Calculated properties

Compound & Space group & Method & Result \\
\hline
K2MnBr5 & No. 63 & r2SCAN+rVV10 & mean atomic volume 32.0 A^3/atom \\
NdMoO4Br & P-1 & HSE06 & density 4.75 g cm⁻³; ΔE vs. competing phases -17 meV atom⁻¹ \\